{"compound": "PdCuSe4", "space_group": "P2/m", "method": "HSEsol", "theoretical bandgap energy [eV]": 0.00}
{"compound": "K2ZrTiO6", "space_group": "P2/m", "system": "2/2 superlattice", "method": "DFT (PBEsol)", "V/N [Å³ per atom]": 13.2}
{"compound": "TaNbB4", "space_group": "P6/mmm", "system": "1 + 1 superlattice", "method": "HSE06 hybrid DFT", "electronic density of states near the Fermi level (within about 0.4 eV) [states/eV per atom]": 0.282, "Voigt–Reuss–Hill shear modulus [GPa]": 229.0, "VRH Young's modulus [GPa]": 553.5, "elastic stiffness c11 [GPa]": 654.3, "elastic stiffness c13 [GPa]": 195.0, "elastic stiffness c33 [GPa]": 503.2}
{"compound": "Au3CuIn", "space_group": "P3m1", "method": "HSE06 hybrid DFT", "theoretical bandgap energy [eV]": 0.00}
{"compound": "Pd3CuIn", "space_group": "C2/c", "method": "MACE-MPA-0 (machine-learned potential)", "formation enthalpy [eV/atom]": -0.35}
{"compound": "Ce2Se2BrCl", "space_group": "P-4m2", "system": "1/1 superlattice", "method": "DFT (PBEsol)", "theoretical density [g/cc]": 6.325, "⟨dNN⟩ [angstrom]": 2.944, "unit-cell parameter a [angstrom]": 4.323, "lattice parameter c [angstrom]": 7.775, "Cl–neighbour distance averaged over the 8 closest atoms [angstrom]": 3.029, "Br–neighbour distance averaged over the 8 closest atoms [angstrom]": 3.029}
{"compound": "TiWMn", "space_group": "I4mm", "method": "SCAN", "formation enthalpy [eV/atom]": -0.09}
{"compound": "ReWTe4", "space_group": "P-6m2", "system": "1/1 superlattice", "method": "LDA (VWN)", "electronic density of states near the Fermi level (within about 0.4 eV) [states/eV per atom]": 0.561, "largest atomic spin magnetic moment [Bohr magnetons]": 0.000}
{"compound": "Mg2ZnAl2", "space_group": "P2/m", "method": "PET-OMAD-S (machine-learned potential)", "remark": "doubtful", "formation enthalpy [eV/atom]": 0.02}
{"compound": "CrRu2ZnGa", "space_group": "Pmmn", "system": "2/2 superlattice", "method": "DFT (PBEsol)", "V/N [Å³ per atom]": 13.1}
{"compound": "Pt2CuAl3", "space_group": "Cmmm", "method": "DFT (PBEsol)", "electronic density of states near the Fermi level (within about 0.4 eV) [states/eV per atom]": 0.234}
{"compound": "MgZnS2", "space_group": "P3m1", "system": "1/1 superlattice", "method": "AFQMC", "atomisation energy per atom [eV/atom]": 3.580}
{"compound": "Li2GeSe3", "space_group": "Cc", "method": "PET-OMAD-S (machine-learned potential)", "Debye temperature from elastic wave velocities [K]": 189.5}
{"compound": "LaPtGe2", "space_group": "Cmcm", "method": "r2SCAN meta-GGA", "formation enthalpy [eV/atom]": -1.03}
{"compound": "Nb2CoIrSi2", "space_group": "P-4m2", "system": "1/1 superlattice", "method": "DFT-LDA", "V/N [Å³ per atom]": 15.4}
{"compound": "monoclinic cobalt monogermanide", "space_group": "C2/m", "method": "r2SCAN meta-GGA", "electronic density of states near the Fermi level (within about 0.4 eV) [states/eV per atom]": 0.603}